Compound & Space group & Case & observed & Theory & Result \\
\hline
GaCsTe2 & C2/c, #15 & - & - & r2SCAN+rVV10 & crystal density 4.77 g/cc; E_hull (compound itself excluded from the hull) 29 meV per atom; cohesive energy (E_coh) 3.05 eV atom⁻¹ \\
Hf3B2C2 & R-3m, #166 & - & - & r2SCAN & V/N 11 Å3/atom \\
ZnGa2SiSb4 & I-42m & carriers: both & - & PBEsol, with HSE06's band energies & momentum scattering time of holes 210 fs; magnitude of the thermoelectric power α for hole doping of 10¹⁸ cm⁻³ within that model 330 uV/K; ρ_acoustic/ρ_total for holes, to the nearest 5% 25 %; HSE06 valence-band density-of-states mass 0.30 m_e \\
CaGeSi4 & P-3m1 & - & - & PBEsol & net spin moment 0.0 μ_B/atom \\
HfY5N6 & C2/m, #12 & - & - & r2SCAN & V/N 14 Å3/atom \\
In2CuAgS4 & R3m, #160 & - & - & r2SCAN & V/N 20 Å3/atom \\
ZnAl4ON4 & Cmc21 & - & - & GW (G0W0@r2SCAN) & calculated band gap 5.1 eV \\
WGeSi & P4/nmm, #129 & - & - & PBEsol & crystal density 10.61 g/cc; E_hull (compound itself excluded from the hull) -10 meV per atom; density of states at the Fermi energy 0.12 per eV per atom \\
Ga2Cd3Si2As2P2S4 & P2, #3 & gap: HSE06, wavelength: 532, thickness: 500 & - & r2SCAN & calculated Kane energy EP of the lowest direct interband transition 1.68 eV \\
YScGaSbO7 & Ima2 & - & - & r2SCAN & ΔEf -2.8 eV atom⁻¹ \\
6H-AlAs & P63mc, #186 & - & AlAs (F-43m): smallest direct gap 3.02 eV (300 K); AlAs (zincblende, F-43m): band gap 2.15 eV (298 K) & HSE06 & calculated Eg^dir 2.76 eV; calculated Eg (with SOC) 2.20 eV \\
Hf5Sc2N8 & I4/mmm, #139 & wavelength: 633, thickness: 10 & - & PBEsol & reflectance difference between polarizations at 633 nm 17 points; average 400–700 nm optical absorption per particle volume for a small spherical nanoparticle in water 8.5 μm² per μm³; average 700–1350 nm optical absorption per particle volume for a small spherical nanoparticle in water 24.6 μm² per μm³; mean imaginary relative permittivity ε″ due to interband transitions in the 800–2500 nm range 1.2 \\
MgBa3Te2S3 & P63/m, #176 & - & - & r2SCAN+rVV10 & crystal density 4.82 g/cc; E_hull (compound itself excluded from the hull) 26 meV per atom; cohesive energy (E_coh) 4.44 eV atom⁻¹ \\
zinc-blende GeSi & F-43m, #216 & temperature: 300, mass of: Si, mass: 72.6 & - & Boltzmann equation in the hybrid HSE06, with Si's mass set to 72.6 & direction-averaged lattice thermal conductivity κ_lat at 300 K from the HSE06 phonon BTE with one element's atomic mass altered 82.67 W m-1 K-1; κL along the highest-κL direction with one element's mass modified (BTE, HSE06, 300 K) 82.67 W m-1 K-1; lowest directional κL at 300 K from the HSE06 phonon Boltzmann transport equation with one element's mass modified 82.67 W m-1 K-1; ratio of maximum to minimum directional lattice thermal conductivity at 300 K from the Boltzmann transport equation with HSE06 and a modified atomic mass for one element 1.00; mean lattice thermal conductivity κl at 300 K from HSE06 Boltzmann transport, with all elements monoisotopic and one assigned a different mass 91.63 W m-1 K-1; mean frequency-normalised phonon broadening at 300 K from HSE06 Boltzmann transport with one element's atomic mass artificially changed 0.34 % \\
Mo2MgS4 & P-1, #2 & wavelength: 193 & - & HSE06 & HSE06 refractive index at 193 nm 2.59; double refraction at 193 nm calculated from HSE06 hybrid-functional bands 1.133 \\
Ag7Ru6Ge2Si3 & P4/mmm, #123 & - & - & r2SCAN & V/N 15 Å3/atom \\
TiCrO2N & P-1, #2 & - & - & r2SCAN & ΔEf -2.3 eV atom⁻¹ \\
PdCuO2 & I41/amd, #141 & - & - & r2SCAN+U & ΔEf -0.7 eV atom⁻¹ \\
PbRh3Ge2 & P-62m, #189 & - & - & r2SCAN & ΔEf -0.4 eV atom⁻¹ \\
TaScSrBaO6 & I-4, #82 & (100) face & - & r2SCAN & surface energy 1.3 J/m^2 \\
AlNi3Hf3GeAs & C2221, #20 & - & - & r2SCAN & V/N 17 Å3/atom \\
Be2VC2 & P-3m1, #164 & - & - & r2SCAN & ΔEf -0.3 eV atom⁻¹ \\
Mo3WTa2N2 & P4mm, #99 & spin-orbit: if heavy & - & Ziman's formula (on r2SCAN's electron-phonon coupling, with PBEsol's spin-orbit correction) & phonon-limited TCR at 300 K (r2SCAN, including any SOC correction) 0.379 % per K \\
IrRe6B3 & P63mc, #186 & - & - & r2SCAN & bulk modulus 383 GPa \\
NbCa2O4 & Pbam, #55 & (101) face & - & r2SCAN & surface energy 1.0 J/m^2 \\
CsZnVO4·H2O & P1, #1 & - & - & r2SCAN & crystal density 3.97 g/cc; E_hull (compound itself excluded from the hull) 24 meV per atom; cohesive energy (E_coh) 4.49 eV atom⁻¹ \\
Hf2O & Pnnm & (011) surface & - & r2SCAN & E_vac − EF 3.9 eV \\
NiHf6N4 & Cmcm & - & - & r2SCAN & bulk modulus 229 GPa \\
Sn2Be4O7 & P63mc, #186 & temperature: 300 & - & Boltzmann equation in PET-MAD, on a structure that the potential relaxed and DFT didn't & coherence fraction κC/κL at 300 K (MLIP, BTE) 5.22 %; fractional four-phonon scattering rate Γ4/Γ_tot of heat-carrying phonons at 300 K from the Boltzmann transport equation (BTE) using an ML interatomic potential 4.1 %; phonon mean free path at 50% cumulative lattice thermal conductivity at 300 K (BTE, machine-learning potential) 59.5 nm; a-axis lattice thermal conductivity at 300 K (BTE, machine-learned potential) 7.07 W m-1 K-1; MLIP-BTE κl ∥ b at 300 K 7.07 W m-1 K-1; c-axis lattice thermal conductivity at 300 K from the Boltzmann transport equation with a machine-learned potential 7.10 W m-1 K-1 \\
PaInPb2S6 & P21/c, #14 & - & - & PBEsol & ΔEf -0.9 eV atom⁻¹ \\
Cd5Bi2 & R-3m & - & - & r2SCAN+D4 & crystal density 9.27 g/cc; E_hull (compound itself excluded from the hull) 90 meV per atom; density of states at the Fermi energy 0.43 per eV per atom \\
Ga5AsN6 & Cmc21, #36 & - & - & r2SCAN+rVV10 & crystal density 5.78 g/cc; E_hull (compound itself excluded from the hull) 88 meV per atom; cohesive energy (E_coh) 4.43 eV atom⁻¹ \\